Within GW (G₀W₀@HSE06), Ga2AlSb2As [Imm2] is found to have a calculated E_g (direct) of 1.770 eV. Within HISS, monoclinic MoAl [Cm] (at the lattice parameters of VAl) is found to have a DOS near E_F (about ±0.2 eV) of 0.431 states/eV per atom. Al2CO [R-3m] (+1% biaxial strain in the (11-20) plane) was studied in MACE-MPA-0 (machine-learned potential), where its ΔE vs. the undeformed cell equals 2.009 meV/atom and its mean in-plane stress σ_∥ (positive = tensile) equals 3.058 GPa. Within LDA, rhombohedral Sc2PO [R-3m] is found to have an average volume per atom of 13.8 Å³/atom.